Computed values

At the DFT-r2SCAN level, ScZr<sub>3</sub>Zn<sub>8</sub> (space group P3m1, No. 156) shows a compression modulus of 106 GPa.

At the DFT-r2SCAN level, MgAl<sub>2</sub>O<sub>4</sub> (space group P3m1, No. 156) shows a compression modulus of 199 GPa. In the lab, MgAl2O4 (spinel, Fd-3m) shows a bulk modulus of 202 GPa.

According to DFT-r2SCAN, Zr6AuIn (space group Pm-3) has a compression modulus of 112 GPa.

According to DFT-r2SCAN, ZrAuGa<sub>2</sub> (space group P4/mmm, No. 123) has a compression modulus of 126 GPa.

According to DFT-r2SCAN, La<sub>2</sub>RhIrGe<sub>2</sub> (space group Pmc2<sub>1</sub>, No. 26) has a compression modulus of 107 GPa.

According to DFT-r2SCAN, CaPdPtIn<sub>5</sub> (space group Imm2, No. 44) has a compression modulus of 72 GPa.

At the DFT-r2SCAN level, Ca2Ir2In3 (space group C2/m) shows a compression modulus of 82 GPa.

At the DFT-r2SCAN level, LuRh3B2 (space group P6/mmm) shows a compression modulus of 232 GPa.

According to DFT-r2SCAN, Ga<sub>6</sub>Al (space group P4/mmm, No. 123) has a compression modulus of 61 GPa.

At the r2SCAN+rVV10 level, Y4Bi2S9 (space group P-3c1) shows a compression modulus of 73 GPa.

According to DFT-r2SCAN, Ti<sub>6</sub>ZnTe<sub>2</sub> (space group P-62m, No. 189) has a compression modulus of 120 GPa.

At the DFT-r2SCAN level, Y<sub>2</sub>IrPtSi<sub>4</sub> (space group Amm2, No. 38) shows a compression modulus of 140 GPa.

At the DFT-r2SCAN level, ordered PbZr<sub>0.2</sub>Ti<sub>0.8</sub>O<sub>3</sub> (space group Cmm2, No. 35) shows a compression modulus of 84 GPa.

At the DFT-r2SCAN level, TiPt<sub>6</sub>In (space group P4/mmm, No. 123) shows a compression modulus of 234 GPa.

At the DFT-r2SCAN level, LaY<sub>3</sub>Pd<sub>4</sub> (space group Pm, No. 6) shows a compression modulus of 84 GPa.

According to DFT-r2SCAN, Sr2YBiCu2O7 (space group Ima2) has a compression modulus of 114 GPa.

According to DFT-r2SCAN, NbNi<sub>6</sub>Zn (space group P4/mmm, No. 123) has a compression modulus of 212 GPa.

At the DFT-r2SCAN level, Ni2GaAl (space group P4/mmm) shows a compression modulus of 178 GPa.

At the r2SCAN+rVV10 level, C<sub>15</sub>H<sub>16</sub>N<sub>2</sub> (space group P-1, No. 2) shows a compression modulus of 12 GPa.

According to r2SCAN+rVV10, Y<sub>4</sub>PTe<sub>2</sub>S (space group P2/m, No. 10) has a compression modulus of 79 GPa.

According to r2SCAN+rVV10, Ca<sub>2</sub>IrAl (space group R3m, No. 160) has a compression modulus of 34 GPa.

At the DFT-r2SCAN level, SrMgZn<sub>2</sub> (space group Pnma, No. 62) shows a compression modulus of 38 GPa.

According to r2SCAN+U, Zn<sub>2</sub>NiF<sub>6</sub> (space group C2/m, No. 12) has a compression modulus of 84 GPa.

At the r2SCAN+rVV10 level, Cs<sub>3</sub>BS<sub>3</sub> (space group P2<sub>1</sub>/c, No. 14) shows a compression modulus of 18 GPa.